Calculated properties

Crystal, Functional, Result
"AlAs:Be ([Be] = 5×10¹⁶ cm⁻³, ε = −0.3%)", VASP (PBEsol), binding energy 76.8 meV; rms radius 1.74 nm; freeze-out temperature 195 K
InP with 5×10¹⁶ cm⁻³ Mg at +0.4% strain, VASP (PBEsol), binding energy 30.4 meV; rms radius 3.32 nm; freeze-out temperature 113 K
"SiC:P ([P] = 3×10¹⁶ cm⁻³, ε = +0.6%)", effective-mass theory with HSE06 parameters and dopant level, binding energy 43.3 meV; rms radius 3.02 nm
+0.6%-strained InP with C impurities at a density of 2×10¹⁴ cm⁻³, effective-mass theory with HSE06 parameters and dopant level, binding energy 35.8 meV; rms radius 2.78 nm
InP with 1×10¹⁵ cm⁻³ Zn at +0.6% strain, VASP (r2SCAN), binding energy 38.0 meV; rms radius 2.64 nm
GaP containing 1×10¹³ Be atoms/cm³ and strained by +0.6%, effective-mass theory with HSE06 parameters and dopant level, binding energy 44.5 meV
strained Si (ε = +0.45%) doped to N_Ga = 1 × 10¹³ cm⁻³, effective-mass theory with HSE06 parameters and dopant level, binding energy 44.1 meV
Si doped with 4×10¹⁴ cm⁻³ As under +0.45% strain, VASP (r2SCAN), binding energy 34.2 meV; rms radius 3.26 nm; freeze-out temperature 55.2 K
GaAs containing 2×10¹³ Zn atoms/cm³ and strained by +0.55%, VASP (r2SCAN), binding energy 21.5 meV; rms radius 4.36 nm; freeze-out temperature 31.4 K
GaAs with 2×10¹³ cm⁻³ Ge at +0.6% strain, VASP (PBEsol), binding energy 20.5 meV; rms radius 4.52 nm; freeze-out temperature 31.4 K
Cd-doped InP (1.2×10¹⁵ cm⁻³) under +0.52% strain, VASP (r2SCAN), binding energy 43.0 meV; rms radius 2.39 nm; freeze-out temperature 80.8 K
Hg-doped InP (1.2×10¹⁵ cm⁻³) under +0.52% strain, VASP (PBEsol), binding energy 49.8 meV; rms radius 2.19 nm
GaAs with 1×10¹³ cm⁻³ Si at +0.44% strain, VASP (r2SCAN), binding energy 24.0 meV; rms radius 3.97 nm; freeze-out temperature 31.9 K
strained Si (ε = +0.3%) doped to N_Al = 4 × 10¹³ cm⁻³, effective-mass theory with HSE06 parameters and dopant level, binding energy 44.2 meV; rms radius 2.49 nm
silicon doped with phosphorus at a concentration of 3×10¹⁴ cm⁻³, VASP (PBEsol), binding energy 36.6 meV; rms radius 3.11 nm; freeze-out temperature 52.3 K
Si doped with 7.5×10¹⁴ cm⁻³ Sb under −0.1% strain, VASP (r2SCAN), binding energy 35.9 meV; rms radius 3.12 nm; freeze-out temperature 59.0 K